{"formula": "B2 LuAu", "sg": "Pm-3m", "case": "-1% biaxial strain in the (111) plane", "xc": "r2SCAN meta-GGA", "density of electronic states g(E) within roughly 0.2 eV on either side of the Fermi level [states/eV per atom]": 0.452, "mean Fermi velocity ⟨vF⟩ [10⁵ m/s]": 7.893, "elastic strain energy [meV/atom]": 2.805, "mean in-plane stress σ∥ (positive = tensile) [GPa]": -1.800}
{"formula": "antiperovskite AlLa3N", "sg": "Pm-3m", "xc": "DFT (PBEsol)", "density of electronic states g(E) within roughly 0.2 eV on either side of the Fermi level [states/eV per atom]": 0.522, "VRH shear modulus G [GPa]": 45.39, "Hill Young's modulus EH [GPa]": 112.5, "C11 [GPa]": 146.5, "C12 [GPa]": 34.39, "C44 [GPa]": 39.39}
{"formula": "β-TiBr3", "sg": "P63/mcm", "case": "+2.4% biaxial strain in the (0001) plane", "xc": "DFT-LDA", "remark": "doubtful", "density of electronic states g(E) within roughly 0.2 eV on either side of the Fermi level [states/eV per atom]": 0.579, "spin polarization near the Fermi level [%]": 34.04}
{"formula": "CNTa2", "sg": "Imm2", "xc": "DFT (PBE)", "density of electronic states g(E) within roughly 0.2 eV on either side of the Fermi level [states/eV per atom]": 0.532, "mean Fermi velocity ⟨vF⟩ [10⁵ m/s]": 3.422}
{"formula": "CuIn", "sg": "R-3m", "xc": "r2SCAN meta-GGA", "density of electronic states g(E) within roughly 0.2 eV on either side of the Fermi level [states/eV per atom]": 0.378}
{"formula": "As2LaPd2", "sg": "P4/mmm", "xc": "DFT-LDA", "density of electronic states g(E) within roughly 0.2 eV on either side of the Fermi level [states/eV per atom]": 0.383}
{"formula": "NbO6SnSr2", "sg": "P4/mmm", "xc": "DFT (PBEsol)", "density of electronic states g(E) within roughly 0.2 eV on either side of the Fermi level [states/eV per atom]": 0.333}
{"formula": "S2Te2VW", "sg": "P3m1", "xc": "r²SCAN+rVV10", "density of electronic states g(E) within roughly 0.2 eV on either side of the Fermi level [states/eV per atom]": 0.155, "spin polarization near the Fermi level [%]": -42.59, "largest local spin magnetic moment μ_spin [μ_B]": 0.952}